- LiZn2CoMn2O8 [Cmc21]: r²SCAN+U energy of formation -1.78 eV/atom
- CsRuO6Cl [P1]: r2SCAN (remark: the magnetic order is undecided) largest atomic moment 0.57 μB, magnetisation 0.00 T, lead of parallel spins over the best other order -5 meV per magnetic atom
- strontium molybdenum oxide Sr2Mo3O5 [I4/mmm]: r2SCAN density 6.46 g/cm³, cohesive energy 5.66 eV/atom, states at Fermi level 0.254 per eV per atom
- Mn2Pd2Al intermetallic [I4/mmm]: r2SCAN density 8.01 g/cm³, energy above competing phases 8 meV/atom, cohesive energy 4.23 eV/atom, states at Fermi level 0.35 per eV per atom
- Ba2Bi2OSe4 [P212121]: r²SCAN+rVV10 energy of formation -1.53 eV/atom
- Lu3FeCo2C3 [P-4m2]: r2SCAN volume 14.4 Å³/atom
- BaB6O [P4/mmm], (112) surface: r2SCAN work function 3.80 eV
- ScP [P63/mmc]: r²SCAN+rVV10 calculated band gap 0.00 eV; vs lab value: ScP (Fm-3m): band gap 1.1 eV (p to d gap)
- potassium chromium telluride KCrTe2 [Fd-3m]: r²SCAN+rVV10 volume 28.6 Å³/atom
- Na4LiMnOF5 [R3m]: r²SCAN+U bulk modulus 56 GPa
- calcium tungsten indium arsenide Ca3WInAs5 [P1]: r2SCAN energy of formation -0.76 eV/atom
- Ge3N4 [Pmn21]: r2SCAN density 5.32 g/cm³, cohesive energy 4.47 eV/atom; vs lab value: Ge3N4 (rhombohedral, R-3): density 5.25 g/cm³ (pycnometry)
- Mg3SiPN5 [P21/c]: r²SCAN+rVV10 volume 10.7 Å³/atom
- WFePt2 intermetallic [I4/mmm]: r2SCAN largest atomic moment 2.89 μB, magnetisation 0.45 T, size of the spin polarisation at Fermi level 29 %, lead of parallel spins over the best other order 6.3 meV per magnetic atom
- manganese palladium arsenide MnPd5As [P4/mmm]: r2SCAN shear modulus 62 GPa, Young's modulus 164 GPa
- ZnNi4O8 [R-3m]: r²SCAN+U volume 10.5 Å³/atom
- barium nickel aluminum nitride Ba2NiAlN3 [Cmcm]: r2SCAN largest atomic moment 1.03 μB, magnetisation 0.00 T, lead of parallel spins over the best other order -19 meV per magnetic atom
- Co8Mn4Ge3P [Pm-3m]: r2SCAN density 8.62 g/cm³, energy above competing phases 24 meV/atom, cohesive energy 4.41 eV/atom, states at Fermi level 0.27 per eV per atom
- iron sulfide Fe2S3 [Cmc21]: HSE06 mean altermagnetic splitting in HSE06 0.042 eV
- iron silicide Fe3Si [Pm-3n]: PBEsol+DMFT at 600 K with a fixed double counting magnetic ions' share of the states at the poorer edge of the gap by DMFT, taken as 0 if there is no gap or a wide band sets it 0.00 %
- SbSeS [C2/m], no spin: r²SCAN+rVV10 volume 25.1 Å³/atom
- LiCaP [P-62m]: r2SCAN net moment 0.00 μB/atom
- Li5B7H26 [P21/c]: r2SCAN energy of formation -0.29 eV/atom
- cerium yttrium protactinium oxide Ce2YPaO8 [I-4m2]: r2SCAN density 7.67 g/cm³, energy above competing phases 1 meV/atom, cohesive energy 7.30 eV/atom